Simulation summary

crystal & functional & remark & result \\
\hline
CuZn(110)/SnO2-terminated BaSnO$_{3}$(001) interface & r2SCAN+rVV10 & this method failed a lab check: a work of adhesion's change between two substrates & interfacial cleavage energy 1.52 J/m2; work of adhesion (capped at twice the metal surface energy) 1.52 J/m2; contact angle θ 93 degrees \\
AgGaS$_{2}$(101) [I$\bar{4}$2d] on CuAlSe$_{2}$(101) [I$\bar{4}$2d] & r2SCAN+rVV10 & - & interfacial separation energy per unit area 1.29 J/m2; min. cross-interface atomic distance 2.27 angstrom; potential step due to the interface dipole 0.24 eV \\
V$_{3}$Sb(110) [Pm$\bar{3}$n] on CdS(110) [F$\bar{4}$3m] & r2SCAN+rVV10 & this method failed a lab check: work of separation & work of separation (WoS) 3.00 J/m2 \\
I4/mmm Pt2Si(101) on Fm-3m Au(100) & r2SCAN+rVV10 & - & work of separation (WoS) 2.25 J/m2; smallest cross-interface atomic separation 2.57 angstrom; Φ(film) − Φ(substrate) -0.11 eV \\
InSe(0001) [R3m] on CsAu(110) [Pm$\bar{3}$m] & r2SCAN+rVV10 & - & work of separation (WoS) 0.28 J/m2; smallest cross-interface atomic separation 3.32 angstrom; interfacial dipole shift 0.88 eV \\
Pd(111)/baddeleyite-type ZrO$_{2}$(111) interface & r2SCAN+rVV10 & this method failed a lab check: a work of adhesion's change between two substrates & interfacial cleavage energy 1.28 J/m2; work of adhesion (capped at twice the metal surface energy) 1.28 J/m2; contact angle θ 109 degrees \\
NbSe$_{3}$(001) [P2$_{1}$/m] on ZnAl$_{2}$S$_{4}$(110) [Fd$\bar{3}$m] & r2SCAN+rVV10 & this method failed a lab check: work of separation & work of separation (WoS) 0.49 J/m2 \\
NiSi$_{2}$(111) [Fm$\bar{3}$m] on KNdTe$_{2}$(10$\bar{1}$4) [R$\bar{3}$m] & r2SCAN+rVV10 & this method failed a lab check: work of separation & work of separation (WoS) 0.67 J/m2 \\
GdScO$_{3}$(100) [Pnma] on GeSe(001) [Pnma] & r2SCAN+rVV10 & - & work of separation (WoS) 0.87 J/m2; smallest cross-interface atomic separation 1.88 angstrom; interfacial dipole shift -0.20 eV \\
TiO(20$\bar{1}$) [C2/m] on CuRhO$_{2}$(01$\bar{1}$2) [R$\bar{3}$m] & r2SCAN+rVV10 & this method failed a lab check: work of separation & work of separation (WoS) 3.38 J/m2 \\
PbTi$_{3}$O$_{7}$(001) [P2$_{1}$/m] on MoS$_{2}$(0001) [P6$_{3}$/mmc] & r2SCAN+rVV10 & - & work of separation (WoS) 0.31 J/m2; smallest cross-interface atomic separation 3.09 angstrom; interfacial dipole shift -0.18 eV \\
Sb$_{2}$Te(0001) [P$\bar{3}$m1] on InAs(111)A [F$\bar{4}$3m] & r2SCAN+rVV10 & this method failed a lab check: work of separation & work of separation (WoS) 0.50 J/m2 \\